Simulation summary

| Crystal | Space group | Case | Method | Result |
|---|---|---|---|---|
| Cd₈SSeTe₆ | Pmm2 | -0.5% biaxial strain in the (100) plane | Stillinger-Weber (force field) | strain-induced change in total energy 0.430 meV per atom; ⟨σ∥⟩ (tension positive) -0.418 GPa |
| ordered CuS₀.₈₇₅Se₀.₁₂₅ | P3m1 | - | DFT (LDA) | atomic volume 16.7 Å³ per atom |